BEEF-vdW predicts that neutral Si on the Se site (SiSe) (4-fold site) in ordered Zr0.5Ti0.5SiSe (space group P4mm) (relative to the pure elements, supercell of 24 atoms) has a formation energy of 1.9 eV.
N12 gives a neutral Ga monovacancy (VGa) (site 1 of 2) in Al4Ga2InP7 (space group Imm2) (relative to the pure elements, supercell of 28 atoms) (remark: doubtful: it includes the strain energy of another functional's geometry) a formation energy of 3.7 eV.
r²SCAN predicts that a neutral O vacancy (site 1 of 3) in BaSrGa4O8 (space group Imm2) (28-atom cell, from the pure elements) has a formation energy of 4.2 eV.
MACE-MPA-0 (machine-learned potential) gives a neutral Te monovacancy (VTe) (site 1 of 3) in ordered Hg0.8Zn0.2Se0.4Te0.6 (space group Imm2) (relative to the pure elements, supercell of 30 atoms) a formation energy of 1.7 eV.
r²SCAN gives a neutral O vacancy (site 2 of 2) in NaBaTa2O6 (space group Cmmm) (30-atom cell, from the pure elements) a formation energy of 7.0 eV.
BEEF-vdW predicts that neutral Al on the Mn site (AlMn) in AlPd6Mn (space group P4/mmm) (relative to the pure elements, supercell of 32 atoms) (remark: doubtful: it includes the strain energy of another functional's geometry) has a formation energy of -1.3 eV.
vdW-DF2 gives neutral Ag on the S site (AgS) (site 4 of 4) in AgS2 (space group Cc) (supercell of 36 atoms, under sulfur-rich conditions) (remark: doubtful: it includes the strain energy of another functional's geometry) a formation energy of 1.3 eV.
HSE06 predicts that a neutral Al monovacancy (VAl) (site 2 of 3) in Al3W (space group Pmm2) (supercell of 32 atoms, under tungsten-rich conditions) (remark: doubtful: it includes the strain energy of another functional's geometry) has a formation energy of 2.0 eV.
GGA-PBEsol gives a neutral V vacancy in Ca2VO3 (space group Immm) (36-atom cell, from the pure elements) a formation energy of -0.4 eV.
PET-OMAD-S (machine-learned potential) gives a neutral Pd monovacancy (VPd) (site 4 of 4) in Pd6MoTi (space group Pmm2) (relative to the pure elements, supercell of 32 atoms) a formation energy of 2.3 eV.
HSE06 gives a neutral Te monovacancy (VTe) in ordered ZnS0.75Te0.25 (space group P-4m2) (relative to the pure elements, supercell of 32 atoms) (remark: doubtful: it includes the strain energy of another functional's geometry) a formation energy of 2.7 eV.
BEEF-vdW gives a neutral Co vacancy in Sr2CoOsO6 (space group I4/m) (40-atom cell, from the pure elements) (remark: doubtful: it includes the strain energy of another functional's geometry) a formation energy of 1.2 eV.
GGA-PBEsol predicts that the neutral He interstitial (He_i) in GaAg2PdF6 (space group P-1) (relative to the pure elements, supercell of 30 atoms) has a formation energy of 0.7 eV.
HSE06 gives a neutral N vacancy (next to 3 Al and 1 In) in InAl3N4 (space group Amm2) (32-atom cell, from the pure elements) (remark: doubtful: it includes the strain energy of another functional's geometry) a formation energy of 4.2 eV.
r²SCAN gives a neutral vanadium monovacancy (v_V) in VInO4 (space group Pnc2) (relative to the pure elements, supercell of 24 atoms) a formation energy of 15.6 eV.
r²SCAN+SOC gives a neutral C interstitial in NbW3Mo2C3 (space group P3m1) (36-atom cell, from the pure elements) (remark: doubtful: it includes the strain energy of another functional's geometry) a formation energy of 0.8 eV.
PET-OMat-S (machine-learned potential) predicts that a neutral native Cr interstitial (Cr_i) in CrW2S4Se2 (space group P3m1) (relative to the pure elements, supercell of 36 atoms) (remark: doubtful: it includes the strain energy of another functional's geometry) has a formation energy of 2.0 eV.
SevenNet-0 (machine-learned potential) gives a neutral Au monovacancy (VAu) (site 1 of 5) in AlAgAu14 (space group P4/mmm) (relative to the pure elements, supercell of 32 atoms) a formation energy of 0.3 eV.
r²SCAN+rVV10 predicts that a neutral Sn-on-Au antisite in Pd2AuSn4 (space group R-3m) (28-atom cell, from the pure elements) (remark: doubtful: it includes the strain energy of another functional's geometry) has a formation energy of 0.5 eV.
r²SCAN predicts that a neutral Zn-on-Ni antisite in NiZnGa (space group P42/mmc) (24-atom cell, from the pure elements) has a formation energy of 1.4 eV.
SevenNet-0 (machine-learned potential) gives the neutral He interstitial (He_i) in CuBaO2 (space group P3121) (relative to the pure elements, supercell of 36 atoms) a formation energy of -0.4 eV.
LDA gives a neutral Sc vacancy (3-fold site) in Sc3C2 (space group P-3m1) (35-atom cell, C-rich) (remark: doubtful: it includes the strain energy of another functional's geometry) a formation energy of 4.1 eV.
HSE06 gives a neutral Ni monovacancy (VNi) (13-fold site) in Ni6BSi2 (space group P31m) (relative to the pure elements, supercell of 27 atoms) (remark: doubtful: it includes the strain energy of another functional's geometry) a formation energy of 1.2 eV.
r²SCAN gives neutral Cu on the Al site (CuAl) in AlCu3Nb2 (space group P63/mmc) (relative to the pure elements, supercell of 36 atoms) a formation energy of 1.4 eV.